Calculated properties

We ran r²SCAN on trigonal K4SbNbO6 in P3, no. 143 and found that its energy of formation is -2.00 eV per atom.

We ran r2SCAN+rVV10 on tetragonal Ni3Co2Si10 in I4/mmm, no. 139 and found that its energy of formation is -0.42 eV per atom.

We ran r²SCAN on tetragonal erbium niobate (ErNbO4) in I-4m2, no. 119 (remark: doubtful: it includes the strain energy of another functional's geometry) and found that its energy of formation is -3.18 eV per atom.

We ran LDA on cubic AuIrTi6 in Pm-3, no. 200 (remark: doubtful: it includes the strain energy of another functional's geometry) and found that its energy of formation is -0.51 eV per atom.

When monoclinic Hf2CN in C2/m, no. 12 (ordered C2/m structure) is calculated with r2SCAN+rVV10 (remark: doubtful: it includes the strain energy of another functional's geometry), the energy of formation is -1.69 eV per atom.

We ran PBE on tetragonal Sc2FeLaO6 in I-42m, no. 121 (remark: not the ground state; doubtful: it includes the strain energy of another functional's geometry) and found that its energy of formation is -2.66 eV per atom.

When trigonal GeZn3O4 in P3m1, no. 156 is calculated with SevenNet-0 (machine-learned potential), the energy of formation is -1.29 eV per atom.

We ran PET-OMat-S (machine-learned potential) on orthorhombic Zn3Pb2S4Se in Imm2, no. 44 and found that its energy of formation is -0.57 eV per atom.

We ran PBE on orthorhombic Ge2N2O in Cmc21, no. 36 (remark: doubtful) and found that its energy of formation is -0.49 eV per atom.

When GeSSe in C2 (C2 order) is calculated with PBE (remark: doubtful: it includes the strain energy of another functional's geometry), the energy of formation is -0.26 eV per atom.

When ZrHf3O8 in Pmmm is calculated with MACE-MPA-0 (machine-learned potential), the energy of formation is -3.65 eV per atom.

We ran PBE on trigonal ReWSe2Te2 in P3m1, no. 156 (remark: doubtful: it includes the strain energy of another functional's geometry) and found that its energy of formation is -0.03 eV per atom.